Relaxed structures from a DFT study of Si on C's site at the perfect 60° dislocation in C (Fd-3m)

They can include metastable forms and reference structures, such as a clean host or a free molecule. Learned potentials proposed many of the starting structures, and made any amorphous part.

The defect in the dipole's cell (C575Si, charge -1, net moment 1 μB), relaxed in r2SCAN:
576
Lattice="12.0139 -12.4428 -0.6618 14.2418 12.4428 0.4701 0 0 10.0687" pbc="T T T"
C 15.652 -0.222 -0.07
C 17.002 0.359 -0.076
C 12.987 -10.641 0.027
C 14.512 -10.136 0.044
C 10.169 -2.404 0.027
C 14.47 -2.338 0.016
C 11.542 -1.85 -0.013
C 15.887 -1.787 0.016
C 10.155 -10.1 0.063
C 10.253 -8.561 0.101
C 14.615 -8.584 0.074
C 11.71 -8.05 0.082
C 16.132 -8.089 0.105
C 11.741 -6.508 0.09
C 16.146 -6.505 0.109
C 8.883 -6.013 0.149
C 13.19 -5.986 0.079
C 17.638 -5.974 0.148
C 8.869 -4.511 0.131
C 13.153 -4.432 0.06
C 17.604 -4.363 0.126
C 10.262 -3.952 0.079
C 14.591 -3.9 0.057
C 7.421 -2.124 0.141
C 7.451 -6.496 0.223
C 19.108 -3.784 0.172
C 19.009 -2.156 0.167
C 7.205 -0.685 0.197
C 6.019 -4.049 0.328
C 20.874 -1.652 0.329
C 4.588 -4.478 0.397
C 6.043 -2.592 0.36
C 25.52 -0.259 0.438
C 21.199 -0.12 0.384
C 22.71 0.314 0.445
C 3.34 -1.87 0.525
C 22.939 1.862 0.55
C 3.579 -0.316 0.633
C 0.774 0.255 0.641
C 5.087 0.116 0.696
C 20.22 2.575 0.71
C 20.242 4.031 0.742
C 21.675 4.461 0.674
C 5.443 1.659 0.754
C 18.809 6.479 0.846
C 19.054 0.662 0.868
C 7.199 2.148 0.903
C 18.838 2.104 0.924
C 7.139 3.774 0.882
C 8.643 4.353 0.932
C 17.387 4.495 0.935
C 8.617 5.96 0.915
C 17.376 5.996 0.919
C 10.329 1.782 1.043
C 11.755 2.336 1.045
C 16.072 2.401 1.037
C 11.651 3.894 1.003
C 15.986 3.943 0.986
C 13.094 4.425 1.002
C 13.065 5.978 0.987
C 10.112 6.498 0.957
C 14.519 6.498 0.978
C 14.56 8.041 0.989
C 10.135 8.084 0.966
C 11.661 8.578 1
C 16.019 8.55 0.971
C 11.788 10.132 1.04
C 16.127 10.093 1.011
C 9.229 -0.341 1.144
C 10.579 0.224 1.129
C 14.693 1.846 1.073
C 13.308 10.636 1.053
C 13.692 -1.824 1.246
C 13.501 -0.26 1.176
C 17.852 -0.113 1.208
C 14.893 0.287 1.161
C 10.821 -10.627 1.299
C 12.308 -10.116 1.297
C 12.413 -8.57 1.329
C 13.898 -8.058 1.333
C 13.924 -6.502 1.339
C 10.991 -4.456 1.337
C 15.357 -4.409 1.332
C 12.404 -3.919 1.31
C 12.294 -2.362 1.263
C 16.708 -2.283 1.31
C 9.441 -1.921 1.283
C 18.2 -1.673 1.349
C 9.56 -8.038 1.38
C 9.591 -6.518 1.392
C 18.389 -6.503 1.434
C 11.021 -5.995 1.356
C 15.398 -5.983 1.352
C 8.164 -4.054 1.418
C 16.823 -3.857 1.353
C 8.127 -2.587 1.359
C 6.731 -6.009 1.524
C 6.737 -4.533 1.535
C 19.87 -4.312 1.469
C 21.413 -3.814 1.552
C 21.505 -2.242 1.6
C 23.115 -1.77 1.641
C 20.512 0.518 1.598
C 3.897 -3.947 1.693
C 3.967 -2.429 1.742
C 5.368 -2.016 1.703
C 23.347 -0.228 1.691
C 24.861 0.269 1.709
C 22.283 2.409 1.844
C 7.131 -0.626 1.898
C 5.665 -0.5 1.935
C 1.434 -0.275 1.889
C 2.951 0.224 1.913
C 20.854 1.991 1.878
C 22.361 3.928 1.893
C 3.181 1.767 1.962
C 4.773 2.238 2.009
C 4.851 3.813 2.038
C 6.38 4.311 2.107
C 19.526 4.504 2.057
C 19.528 5.983 2.067
C 7.863 6.499 2.143
C 8.035 1.681 2.226
C 18.164 2.481 2.239
C 9.418 3.852 2.22
C 18.112 3.997 2.18
C 10.887 4.405 2.244
C 15.256 4.448 2.243
C 10.855 5.979 2.229
C 15.234 5.985 2.228
C 12.334 6.495 2.244
C 16.667 6.507 2.193
C 16.702 8.024 2.206
C 8.337 0.149 2.302
C 12.53 1.819 2.328
C 16.823 1.898 2.304
C 9.516 2.284 2.259
C 13.935 2.358 2.313
C 13.837 3.912 2.268
C 12.371 8.051 2.256
C 13.861 8.562 2.26
C 13.984 10.11 2.295
C 15.468 10.62 2.294
C 11.337 -0.288 2.421
C 12.724 0.258 2.405
C 17.099 0.353 2.441
C 12.986 -10.641 2.543
C 10.171 -2.406 2.548
C 14.467 -2.336 2.52
C 11.541 -1.851 2.507
C 15.887 -1.788 2.52
C 15.695 -0.227 2.452
C 10.152 -10.101 2.575
C 14.509 -10.134 2.56
C 10.251 -8.561 2.616
C 14.614 -8.584 2.591
C 11.709 -8.051 2.598
C 16.13 -8.088 2.622
C 11.74 -6.508 2.606
C 16.144 -6.505 2.625
C 13.189 -5.987 2.595
C 13.151 -4.432 2.575
C 17.597 -4.364 2.641
C 10.263 -3.954 2.602
C 14.586 -3.9 2.57
C 7.385 -2.046 2.572
C 7.449 -6.504 2.743
C 8.883 -6.019 2.674
C 17.635 -5.973 2.663
C 8.87 -4.52 2.659
C 19.1 -3.775 2.685
C 19.007 -2.156 2.662
C 6.022 -4.03 2.84
C 4.59 -4.469 2.911
C 6.042 -2.555 2.862
C 20.814 -1.658 2.858
C 21.094 -0.127 2.884
C 22.683 0.317 2.946
C 3.348 -1.871 3.047
C 25.522 -0.258 2.952
C 22.93 1.861 3.06
C 3.605 -0.323 3.166
C 5.187 0.116 3.233
C 0.771 0.255 3.156
C 20.221 2.532 3.244
C 21.672 4.45 3.194
C 5.476 1.66 3.276
C 20.238 4.008 3.264
C 7.195 2.143 3.421
C 7.14 3.775 3.401
C 8.641 4.356 3.447
C 17.386 4.502 3.441
C 8.611 5.972 3.429
C 17.376 6.002 3.428
C 18.811 6.485 3.361
C 18.875 2.017 3.529
C 16.07 2.401 3.544
C 11.65 3.892 3.52
C 15.986 3.944 3.495
C 13.093 4.424 3.519
C 13.065 5.977 3.504
C 10.107 6.504 3.474
C 14.519 6.498 3.495
C 14.56 8.041 3.506
C 10.127 8.091 3.487
C 16.02 8.55 3.489
C 11.658 8.58 3.515
C 11.788 10.133 3.548
C 16.129 10.093 3.531
C 10.533 0.222 3.634
C 10.318 1.777 3.557
C 14.692 1.847 3.582
C 11.751 2.332 3.561
C 13.308 10.636 3.562
C 9.14 -0.362 3.653
C 13.501 -0.259 3.681
C 14.889 0.285 3.665
C 10.821 -10.625 3.813
C 12.307 -10.116 3.813
C 12.412 -8.57 3.846
C 15.349 -4.416 3.847
C 12.406 -3.92 3.827
C 12.296 -2.363 3.777
C 16.667 -2.292 3.795
C 9.422 -1.907 3.792
C 13.692 -1.824 3.757
C 18.125 -1.72 3.824
C 17.889 -0.165 3.78
C 13.896 -8.06 3.85
C 9.565 -8.037 3.898
C 9.594 -6.522 3.909
C 13.922 -6.505 3.856
C 18.385 -6.503 3.95
C 11.022 -5.996 3.874
C 15.392 -5.987 3.869
C 10.994 -4.456 3.855
C 8.146 -4.017 3.92
C 16.802 -3.867 3.862
C 8.091 -2.503 3.86
C 6.732 -6.003 4.036
C 6.734 -4.524 4.046
C 19.858 -4.299 3.987
C 21.411 -3.799 4.078
C 21.534 -2.221 4.131
C 23.127 -1.77 4.141
C 3.904 -3.944 4.211
C 5.412 -2.008 4.229
C 23.347 -0.223 4.197
C 24.861 0.271 4.218
C 20.616 0.476 4.182
C 19.133 0.578 4.214
C 3.988 -2.423 4.263
C 1.43 -0.274 4.4
C 2.941 0.224 4.421
C 20.9 1.994 4.404
C 22.306 2.416 4.366
C 22.369 3.931 4.412
C 5.762 -0.534 4.514
C 3.179 1.767 4.473
C 4.773 2.241 4.522
C 4.849 3.814 4.554
C 6.379 4.313 4.622
C 19.522 4.512 4.568
C 19.528 5.989 4.58
C 18.128 2.563 4.737
C 9.417 3.847 4.734
C 18.093 4.033 4.681
C 10.855 5.977 4.744
C 15.236 5.983 4.745
C 7.859 6.504 4.658
C 16.67 6.503 4.711
C 16.706 8.024 4.724
C 8.034 1.658 4.754
C 12.531 1.819 4.843
C 16.799 1.916 4.804
C 9.514 2.275 4.776
C 13.937 2.357 4.828
C 13.839 3.911 4.784
C 10.886 4.403 4.759
C 15.259 4.445 4.76
C 12.334 6.495 4.759
C 12.372 8.051 4.77
C 13.861 8.562 4.774
C 13.983 10.11 4.808
C 15.464 10.62 4.808
C 11.337 -0.289 4.93
C 8.39 0.106 4.89
C 12.727 0.259 4.913
C 16.994 0.356 4.929
C 14.459 -2.338 5.037
C 11.543 -1.85 5.02
C 15.864 -1.787 5.029
C 15.641 -0.222 4.952
C 12.987 -10.642 5.06
C 10.161 -10.094 5.097
C 14.511 -10.137 5.077
C 10.256 -8.558 5.134
C 14.613 -8.586 5.108
C 16.127 -8.092 5.139
C 11.711 -8.049 5.116
C 11.742 -6.507 5.124
C 16.14 -6.513 5.143
C 13.189 -5.987 5.113
C 13.151 -4.433 5.094
C 10.263 -3.952 5.114
C 14.585 -3.901 5.089
C 10.17 -2.404 5.061
C 18.783 -2.212 5.081
C 8.883 -6.013 5.183
C 17.623 -5.983 5.18
C 8.869 -4.512 5.166
C 17.582 -4.383 5.155
C 19.048 -3.775 5.184
C 7.422 -2.125 5.176
C 7.205 -0.685 5.232
C 7.451 -6.497 5.257
C 4.588 -4.478 5.431
C 6.019 -4.049 5.362
C 6.043 -2.593 5.395
C 21.041 -1.6 5.42
C 21.248 -0.113 5.428
C 25.523 -0.258 5.468
C 22.733 0.338 5.481
C 3.339 -1.87 5.558
C 22.952 1.87 5.584
C 3.578 -0.316 5.667
C 5.086 0.116 5.73
C 0.775 0.255 5.673
C 20.22 2.569 5.743
C 21.675 4.46 5.708
C 5.443 1.658 5.788
C 20.242 4.028 5.775
C 19.044 0.65 5.879
C 7.199 2.149 5.937
C 7.138 3.774 5.914
C 8.617 5.96 5.938
C 18.809 6.478 5.88
C 18.838 2.094 5.955
C 11.652 3.894 6.036
C 15.987 3.94 6.018
C 8.643 4.353 5.959
C 13.094 4.425 6.035
C 17.387 4.492 5.968
C 13.066 5.978 6.02
C 17.377 5.995 5.953
C 10.112 6.5 5.987
C 14.519 6.498 6.011
C 14.56 8.041 6.022
C 10.138 8.087 5.998
C 11.666 8.58 6.028
C 16.018 8.55 6.004
C 16.126 10.093 6.044
C 10.329 1.781 6.077
C 14.692 1.845 6.105
C 11.756 2.336 6.078
C 16.072 2.396 6.066
C 11.802 10.133 6.063
C 13.312 10.635 6.078
C 18.042 -1.62 6.224
C 9.229 -0.341 6.178
C 13.5 -0.26 6.209
C 17.804 -0.096 6.188
C 10.58 0.223 6.163
C 14.889 0.288 6.191
C 10.828 -10.624 6.333
C 12.31 -10.115 6.332
C 12.406 -3.919 6.346
C 12.297 -2.362 6.299
C 16.654 -2.269 6.327
C 9.442 -1.921 6.318
C 13.695 -1.822 6.28
C 12.414 -8.569 6.364
C 13.897 -8.059 6.368
C 9.562 -8.036 6.414
C 9.592 -6.517 6.426
C 13.923 -6.503 6.374
C 11.022 -5.994 6.391
C 15.395 -5.986 6.387
C 10.993 -4.455 6.373
C 15.355 -4.411 6.369
C 16.813 -3.859 6.384
C 8.128 -2.587 6.394
C 18.387 -6.509 6.463
C 19.878 -4.346 6.485
C 8.165 -4.054 6.452
C 6.731 -6.009 6.558
C 6.737 -4.533 6.569
C 21.445 -3.809 6.583
C 21.642 -2.214 6.631
C 20.536 0.516 6.634
C 3.896 -3.947 6.727
C 5.367 -2.016 6.737
C 23.169 -1.776 6.682
C 23.374 -0.219 6.725
C 24.871 0.272 6.744
C 3.966 -2.429 6.776
C 7.131 -0.626 6.932
C 1.433 -0.275 6.923
C 2.951 0.224 6.947
C 20.856 1.992 6.912
C 22.288 2.413 6.878
C 22.363 3.93 6.928
C 5.665 -0.5 6.97
C 3.181 1.766 6.996
C 4.772 2.237 7.043
C 4.849 3.811 7.072
C 6.379 4.309 7.139
C 19.526 4.503 7.09
C 19.528 5.983 7.1
C 18.112 3.994 7.213
C 7.872 6.487 7.158
C 16.666 6.507 7.227
C 16.702 8.023 7.24
C 8.338 0.149 7.336
C 8.035 1.682 7.26
C 16.821 1.897 7.338
C 9.516 2.284 7.292
C 13.936 2.358 7.347
C 18.164 2.477 7.271
C 9.419 3.852 7.251
C 13.838 3.912 7.302
C 10.888 4.404 7.276
C 15.256 4.446 7.277
C 10.857 5.977 7.261
C 15.235 5.984 7.261
C 12.336 6.495 7.277
C 12.376 8.051 7.287
C 13.864 8.561 7.293
C 13.985 10.11 7.328
C 15.467 10.62 7.328
C 12.726 0.258 7.44
C 12.531 1.819 7.363
C 11.544 -1.851 7.543
C 11.339 -0.288 7.456
C 15.69 -0.223 7.488
C 17.084 0.358 7.463
C 12.987 -10.641 7.579
C 10.157 -10.096 7.61
C 14.509 -10.135 7.595
C 14.613 -8.585 7.626
C 11.711 -8.049 7.633
C 11.742 -6.507 7.642
C 13.191 -5.985 7.63
C 13.154 -4.431 7.613
C 10.264 -3.954 7.637
C 14.591 -3.898 7.609
C 10.172 -2.405 7.584
C 14.472 -2.334 7.568
Si 19.166 -2.069 7.603
C 7.384 -2.046 7.606
C 15.889 -1.779 7.564
C 10.254 -8.559 7.651
C 16.128 -8.091 7.657
C 16.143 -6.512 7.66
C 8.884 -6.018 7.709
C 17.629 -5.984 7.697
C 8.871 -4.52 7.694
C 17.604 -4.387 7.677
C 19.13 -3.906 7.72
C 7.449 -6.503 7.777
C 4.59 -4.469 7.945
C 6.022 -4.03 7.874
C 6.041 -2.555 7.896
C 20.979 -1.617 7.888
C 21.171 -0.097 7.922
C 25.527 -0.258 7.99
C 22.708 0.336 7.983
C 3.347 -1.871 8.082
C 22.942 1.869 8.095
C 3.604 -0.323 8.201
C 0.773 0.255 8.192
C 21.673 4.452 8.228
C 5.187 0.116 8.267
C 5.476 1.66 8.311
C 20.222 2.538 8.276
C 20.239 4.012 8.298
C 7.141 3.775 8.435
C 18.811 6.485 8.395
C 7.196 2.143 8.455
C 15.987 3.943 8.531
C 8.643 4.355 8.48
C 17.386 4.501 8.475
C 8.619 5.964 8.461
C 13.066 5.977 8.539
C 17.376 6.001 8.461
C 10.115 6.498 8.506
C 14.519 6.497 8.529
C 14.561 8.041 8.541
C 10.145 8.083 8.515
C 16.019 8.55 8.524
C 10.319 1.778 8.592
C 14.693 1.847 8.62
C 18.875 2.024 8.563
C 11.752 2.332 8.596
C 16.071 2.399 8.582
C 11.65 3.892 8.554
C 13.094 4.424 8.554
C 11.671 8.577 8.551
C 11.814 10.132 8.593
C 16.128 10.093 8.567
C 13.317 10.634 8.606
C 9.14 -0.361 8.687
C 13.504 -0.259 8.72
C 10.533 0.222 8.669
C 14.892 0.287 8.705
C 10.821 -10.625 8.85
C 12.308 -10.116 8.849
C 12.299 -2.362 8.816
C 9.422 -1.907 8.826
C 13.697 -1.823 8.799
C 12.413 -8.569 8.881
C 13.898 -8.058 8.885
C 9.566 -8.036 8.933
C 9.595 -6.522 8.944
C 13.925 -6.502 8.892
C 11.023 -5.995 8.908
C 15.398 -5.984 8.904
C 10.995 -4.456 8.89
C 15.36 -4.41 8.886
C 12.408 -3.919 8.863
C 16.827 -3.86 8.906
C 8.091 -2.502 8.894
C 16.697 -2.282 8.877
C 17.879 -0.138 8.853
C 18.39 -6.508 8.986
C 19.883 -4.348 9.025
C 8.145 -4.016 8.955
C 18.116 -1.641 8.985
C 6.732 -6.002 9.071
C 6.733 -4.524 9.081
C 21.432 -3.818 9.1
C 3.904 -3.944 9.246
C 21.571 -2.23 9.153
C 23.137 -1.772 9.198
C 23.351 -0.223 9.238
C 20.62 0.489 9.207
C 19.132 0.603 9.231
C 3.987 -2.423 9.298
C 5.412 -2.008 9.263
C 24.863 0.271 9.258
C 1.43 -0.274 9.436
C 20.9 2.002 9.438
C 22.307 2.418 9.4
C 22.37 3.933 9.447
C 5.762 -0.534 9.549
C 2.942 0.224 9.457
C 3.18 1.767 9.508
C 4.774 2.241 9.557
C 4.85 3.814 9.589
C 19.522 4.515 9.603
C 19.528 5.99 9.614
C 18.093 4.036 9.717
C 6.38 4.311 9.658
C 7.874 6.485 9.704
C 16.67 6.503 9.745
C 8.034 1.659 9.789
C 9.514 2.276 9.811
C 18.127 2.568 9.775
C 9.417 3.848 9.771
C 13.839 3.912 9.82
C 10.887 4.402 9.795
C 15.258 4.445 9.795
C 10.856 5.975 9.78
C 15.236 5.983 9.779
C 12.335 6.494 9.796
C 12.375 8.05 9.808
C 16.706 8.024 9.759
C 13.863 8.561 9.813
C 13.985 10.11 9.849
C 15.465 10.62 9.846
C 8.39 0.106 9.924
C 12.728 0.259 9.949
C 12.531 1.819 9.879
C 16.8 1.919 9.854
C 13.938 2.358 9.864
C 11.338 -0.288 9.965
